First-principles data

When HPN2 (space group P2_12_12_1) is calculated with DFT-r2SCAN, the atomic volume is 9.7 A^3/atom.
When Zr2N2Te (space group P-3m1) is calculated with DFT-HSE06, the atomic volume is 16.5 A^3/atom.